Simulation summary

formula & case & theory & remark & result \\
\hline
AlN (P63mc) with Ge on 1.39% of the Al sites (6.7×10²⁰ cm⁻³) & periodic array of neutral dopants, at the undoped r2SCAN lattice, no spin-orbit coupling & DFT-r2SCAN & not checked against measurements & mean energy of the majority-spin Ge p level in the conduction band (above the valence band edge) 5.67 eV; bottom of the majority-spin Ge p level in the conduction band (above the valence band edge) 5.60 eV; top of the majority-spin Ge p level in the conduction band (above the valence band edge) 5.73 eV; filling of the majority-spin Ge p level in the conduction band 0.0 %; share on Ge of the majority-spin Ge p level in the conduction band 28 % \\
hydroxylated α-Al$_{2}$O$_{3}$(0001) surface with 15.3 bridging OH groups per nm² & band of the bend of OH bonded to two Al (mixed with the bend of OH bonded to two Al and Hf; the 3rd highest in wavenumber of 3 such; one mode per cell) at the reacting site before the step O-H* + (O)2HfCl2* → (O)3HfCl* + HCl (earlier: HfCl4 binds at O-H and loses Cl as HCl, then the grafted group loses Cl as HCl to another O-H), 1.4 nm² cell & r2SCAN+rVV10 & - & fraction of the band's vibrational character from the assigned motion 50 % \\